DFT (r2SCAN) predicts that La on Hf's site next to interstitial Cu in monoclinic HfO2 (space group P21/c) (net spin 0 μB at charge +2 and 1 μB at charge +1, in a metastable form at charge +1) (remark: the host also self-traps holes; such barriers missed their lab check, and real ones can be far lower) has a classical capture barrier from the configuration-coordinate curves (hole capture at charge +1) of 0.01 eV and a Marcus capture barrier (hole capture at charge +1) of 0.02 eV.
DFT (r2SCAN) gives Si on Al's site in θ-Al2O3 (space group C2/m) (on the Al site with 4 O neighbours at a mean 1.77 Å, net spin 1 μB at charge 0 and 0 μB at charge -1) (remark: one charge is never the lowest (negative U); such barriers missed their lab check, and real ones can be far lower) a classical capture barrier from the configuration-coordinate curves (electron capture at charge 0) of 0.34 eV and a classical capture barrier from the configuration-coordinate curves (hole capture at charge -1) of 1.88 eV.
DD-r²SCAN gives C incorporated on the O sublattice adjacent to the O vacancy in alpha-quartz SiO₂ (net spin 1 μB at charge +1 and 2 μB at charge 0) (remark: the spin is unsure; a lower electronic state was found; the carrier changes its orbital on the way; from an extrapolated curve; such barriers missed their lab check, and real ones can be far lower) a classical capture barrier from the configuration-coordinate curves (electron capture at charge +1) of 0.34 eV and a classical capture barrier from the configuration-coordinate curves (hole capture at charge 0) of 1.72 eV.
hybrid DFT (HSE06) gives Co on Ti's site in anatase TiO2 (space group I41/amd) (net spin 1 μB at charge 0 and 2 μB at charge -1, in a metastable form at charge -1) (remark: the same atoms are lower as another defect; a lower electronic state was found; such barriers missed their lab check, and real ones can be far lower) a classical capture barrier from the configuration-coordinate curves (electron capture at charge 0) of 0.50 eV and a Marcus capture barrier (electron capture at charge 0) of 0.41 eV.
DD-r²SCAN gives the N interstitial in Hf1 O4 Zr1 (space group Pc, monoclinic) (net spin 1 μB at charge 0 and 0 μB at charge -1) (remark: one vibration describes it poorly; the host also self-traps holes; such barriers missed their lab check, and real ones can be far lower) a classical capture barrier from the configuration-coordinate curves (hole capture at charge -1) of 0.49 eV and a Marcus capture barrier (hole capture at charge -1) of 0.24 eV.